Computed values

| formula | system | method | remark | A$_{iso}$(²⁵Mg) [MHz] | axial component b of the ²⁵Mg hyperfine tensor (A$_{∥}$ = A$_{iso}$ + 2b) [MHz] |
|---|---|---|---|---|---|
| B1 MgO | silver dopant on a magnesium site, charge 0, spin 1/2, about D4h symmetry, nucleus: Mg with 6 O at 2.09 to 2.13 Å, 2.99 Å from the atom with the most spin, mean of 8 alike | DD-PBE0 on HSE06 geometries | the isotropic part lacks core polarization | 0.61 | -0.10 |